DFT results

Formula & Symmetry & Case & Theory & Remark & Result \\
\hline
KRbCdSiS4 & I222 & - & r²SCAN & doubtful & hole mass (harmonic mean over directions) 1.918 m_e \\
Sr2MgAu3Al4 & P-4m2 & neutral Mg-on-Au antisite (4-fold site), 30-atom cell & r²SCAN & - & mean outward shift of the defect site's first shell of neighbours 0.169 Å; largest shift of a host atom 0.177 Å \\
TaRu$_3$ & #221 & - & HSE & - & calculated band gap 0.00 eV \\
ScWN$_3$ (001) & #11 & 15.0-Å-thick slab & r²SCAN & - & ionization energy 5.56 eV \\
ε-InSe & #187 & point defect $\mathrm{Ag_{In}}$ (site 1 of 2), 1 out of 16 & PET-OMat-S+D3(BJ) (machine-learned potential) & - & substitution energy 1.91 eV \\
Mn$_3$Co & - & (0001)-cut slab, thickness ~8 Å, Ir replacing the outermost Co atoms & HSE & - & work function 5.18 eV \\
WCo & P63/mmc & (10-10) surface, 12.4 Å film & EAM (force field) & - & surface energy 2.34 J/m2 \\
ScTi4Rh5 & P4/mmm & (101) surface, 11.7 Å film & GGA-PBEsol & - & work function 3.89 eV \\
Rb3KH4 & Pm-3m & neutral H vacancy (next to 6 Rb), 32-atom cell & rMGGAC & - & net spin moment of the cell 1 μB; largest spin moment on one atom 0.015 μB \\
Cu$_2$HfAs$_2$ & #164 & - & GGA-PBEsol & - & density of states within about 0.4 eV of the Fermi level 0.209 states/eV per atom \\
SrZnO$_2$ & #152 & point defect $\mathrm{F_{O}}$, 1 out of 18 & GGA-PBEsol & - & substitution energy 0.27 eV \\
MgSc$_2$Sn$_2$ (100) & #127 & 3.7-Å-thick slab & DFT-LDA & - & density of states within about 0.2 eV of the Fermi level 1.441 states/eV per atom \\
wurtzite ZnSe & P63mc & Ta substituting for Zn, 12.5% Ta & r²SCAN & - & lattice constant a 4.035 Å; lattice constant c 6.594 Å; mean distance from the doped site to its 4 nearest neighbours 2.572 Å; change in volume per atom 2.316 % \\
Hf$_3$Zr$_2$VN$_6$ & #99 & neutral point defect $\mathrm{Vac_{V}}$, 48-atom supercell, referenced to the pure elements & r²SCAN+rVV10 & not the ground state; doubtful: it includes the strain energy of another functional's geometry & defect formation energy 1.09 eV \\
Ba$_2$LaCu$_5$S$_6$ & #12 & point defect $\mathrm{N_{S}}$ (3-fold site), 1 out of 12 & GGA-PBEsol & doubtful: it relaxed to a cell whose proportions differ from the given one's by over 8% & substitution energy 2.80 eV \\
AgSnInSe$_3$ & #63 & - & HSE & - & calculated smallest direct gap 1.565 eV \\
InSiTe$_3$ & #162 & point defect $\mathrm{Mo_{In}}$, 1 out of 6 & PBEsol+SOC & - & calculated gap between filled and empty levels 0.030 eV \\
Ca1 N2 Sn1 & R-3m & - & GGA-PBEsol & - & bulk modulus 153 GPa \\
ScAlGe (010) & #63 & 4.9-Å-thick slab & MVS & doubtful & work function 3.45 eV \\
TiNb$_3$C$_2$N$_2$ & #160 & neutral point defect $\mathrm{V_{N}}$ (next to 3 Nb and 3 Ti), 32-site supercell & r²SCAN & - & mean outward shift of the defect site's first shell of neighbours 0.043 Å; largest shift of a host atom 0.077 Å \\
CaCu$_2$As$_2$ (100) & #129 & 8.2-Å-thick slab & HSE & - & density of states within about 0.2 eV of the Fermi level 0.372 states/eV per atom \\
CoNi$_3$Cu$_3$ & #160 & - & EAM (force field) & - & lowest optical phonon at the zone centre (negative if imaginary) 55.91 cm⁻¹ \\
La$_3$AuS$_6$ (110) & #2 & 10.7-Å-thick slab & HISS+SOC & doubtful: it includes the strain energy of another functional's geometry & surface energy 0.61 J/m2 \\
Hf3Zr2SSe9 & Cm & - & r²SCAN+D3(BJ) & - & volume 25.1 Å³/atom \\